Computed values

Task: estimate the PBEsol on r2SCAN+rVV10 geometries result for perovskite CaTiO3 with 1 Ga for Ti and 1 interstitial H in 8 formula units (lowest arrangement found, stress-free, space group P1, pseudocubic axes a ≤ b ≤ c) (remark: not checked against measurements).
Answer: mean Born dynamical charge of hydrogen in the a direction 0.87 e, bb component of the Born effective charge tensor averaged over H sites 0.35 e and mean hydrogen Born dynamical charge along c 0.80 e